DFT results

At the MACE-MPA-0 (machine-learned potential) level, tetragonal Co8Ta3Ti in P-4m2, no. 115 shows a volume of 12.7 A^3/atom.
According to GGA-PBEsol, cubic Ga4As3N in P-43m, no. 215 has a volume of 19.3 A^3/atom.
According to LDA, hexagonal ordered Mo0.5W0.5S2 in P-6m2, no. 187 ((0001) biaxial strain, ε = -2%) has a volume of 16.5 A^3/atom.
At the r²SCAN level, monoclinic ordered Sn0.1Si0.4Ge0.5 in Cm, no. 8 (-2% [001] uniaxial strain) shows a volume of 22.3 A^3/atom.